{"formula": "NaNb3O8", "sg": "C2/c, monoclinic", "xc": "HSE", "ρ [g/cm^3]": 4.871, "avg. NN distance r_NN [Å]": 1.898, "unit cell dimension a [Å]": 9.663, "unit-cell parameter b [Å]": 11.80, "c [Å]": 5.142, "conventional unit cell angle β [°]": 91.74}
{"formula": "CsF5RbSb", "sg": "Amm2, orthorhombic", "case": "(100) biaxial strain, ε_∥ = +1.6%, ε_⊥ = 0", "xc": "r²SCAN", "strain energy per atom [meV/atom]": 1.364, "mean biaxial stress (tension positive) [GPa]": 0.644}
{"formula": "AsCs2F6Rb", "sg": "Fm-3m, cubic", "case": "uniaxial strain ∥ [110]: -0.8%", "xc": "GGA-PBEsol", "lowest optical phonon frequency at Γ (imaginary shown as negative) [cm^-1]": -56.36}
{"formula": "Al5As6In", "sg": "P3m1, trigonal", "xc": "HSE", "computed band gap [eV]": 1.81}